Calculated properties

Crystal, Space group, Method, Remark, Computed energy gap [eV]
CrPd8Pt2, C2/m, r²SCAN, -, 0.0
orthorhombic PuAuTlTe3, Cmcm, HSE06, "HSE06 closes the semilocal gap, though in our runs on magnetic salts it nearly always widened so narrow a gap, so its electrons may have settled in another state", 0.0
monoclinic RuBaTl2F8, P2/m, r²SCAN, -, 0.9
orthorhombic AlTaZr, Imma, r²SCAN, -, 0.0